Within DD-PBE0 on HSE06 geometries, Hg on Ge's site in diamond-cubic Ge (Fd-3m) (at the measured lattice, charge 0, spin 1, about C3v symmetry) (remark: the ground state is unsure; probably depends on the cell's size; sensitive to the k-mesh) is found to have a N↑ − N↓ summed over all Ge atoms of 1.84 electrons and a N↑ − N↓ summed over all Hg atoms of 0.16 electrons.
Y on Ge's site in alpha-quartz GeO2 (P3121) (charge 0, spin 1/2, about C1 symmetry) was studied in r2SCAN on HSE06 geometries (remark: a lower, rearranged state exists), where its N↑ − N↓ summed over all Ge atoms equals -0.01 electrons, its N↑ − N↓ summed over all O atoms equals 1.02 electrons and its N↑ − N↓ summed over all Y atoms equals -0.01 electrons.